We ran r2SCAN on Lu8Te (P-62m) and found that its total DOS at the Fermi energy calculated with SOC is 0.84 per eV per atom. We ran r2SCAN on Sr4Pt3Ga (Pmm2) and found that its total DOS at the Fermi energy calculated with SOC is 0.38 per eV per atom. When Na3Sc3CrTe8 (R-3m) is calculated with r2SCAN+rVV10, the total DOS at the Fermi energy calculated with SOC is 0.18 per eV per atom. When CrRu6Ir2 (C2/m) is calculated with r2SCAN, the total DOS at the Fermi energy calculated with SOC is 0.86 per eV per atom and the binding energy per atom relative to free atoms (SOC included) is 5.90 eV atom⁻¹. We ran r2SCAN on Rh2AuSi4 (R-3m) and found that its total DOS at the Fermi energy calculated with SOC is 0.32 per eV per atom. We ran r2SCAN on TaPt3 (P63/mmc) and found that its total DOS at the Fermi energy calculated with SOC is 0.45 per eV per atom and its binding energy per atom relative to free atoms (SOC included) is 6.46 eV atom⁻¹. When YAu6Ga (C2/m) is calculated with r2SCAN, the total DOS at the Fermi energy calculated with SOC is 0.29 per eV per atom. When GdSb2 (Cmce) is calculated with r2SCAN+rVV10, the total DOS at the Fermi energy calculated with SOC is 0.24 per eV per atom. When CaTaNbIr2 (I-4m2) is calculated with r2SCAN, the total DOS at the Fermi energy calculated with SOC is 0.54 per eV per atom and the binding energy per atom relative to free atoms (SOC included) is 6.33 eV atom⁻¹. When Ba4AuI2Cl (P2/m) is calculated with r2SCAN+rVV10, the total DOS at the Fermi energy calculated with SOC is 0.76 per eV per atom. When Th2CoC (Cmcm) is calculated with r2SCAN, the total DOS at the Fermi energy calculated with SOC is 0.62 per eV per atom. We ran r2SCAN on Pt2CuAl (P4/mmm) and found that its total DOS at the Fermi energy calculated with SOC is 0.19 per eV per atom and its binding energy per atom relative to free atoms (SOC included) is 5.17 eV atom⁻¹. We ran r2SCAN on PtCu6Zn2 (C2/m) and found that its total DOS at the Fermi energy calculated with SOC is 0.27 per eV per atom and its binding energy per atom relative to free atoms (SOC included) is 3.64 eV atom⁻¹. When MnPt6Sb (P4/mmm) is calculated with r2SCAN, the total DOS at the Fermi energy calculated with SOC is 0.45 per eV per atom. We ran r2SCAN+rVV10 on TaSiSe (P4/nmm) and found that its total DOS at the Fermi energy calculated with SOC is 0.36 per eV per atom. We ran r2SCAN on MnIrGe (P-62m) and found that its total DOS at the Fermi energy calculated with SOC is 0.38 per eV per atom.